DFT results

With SCAN, we obtain for Ag6GeSO8 (space group No. 141) (remark: doubtful: it includes the strain energy of another functional's geometry) a ΔHf of -0.89 eV atom⁻¹.